DFT results

KCsSe3 (space group Cmc21)
functional: HSE06
remark: doubtful: it includes the strain energy of another functional's geometry
energy of mixing from Cs2Se3 and K2Se3 in the Cmc21 structure: 0.298 meV/atom